First-principles data

At the r²SCAN level, TiGe3N5 (space group P3m1) shows a formation energy from the elements of -0.47 eV/atom.

According to MS2, rock-salt ScAs (space group Fm-3m) has a formation energy from the elements of -1.46 eV/atom. Measurements on ScAs (Fm-3m) find a formation enthalpy of -268 kJ/mol, or -1.39 eV/atom (298 K).

According to r2SCAN+rVV10, AlNO4 (space group P-1) has a formation energy from the elements of -1.46 eV/atom.

According to r²SCAN, Cr7Ge (space group P4/mmm) has a formation energy from the elements of 0.07 eV/atom.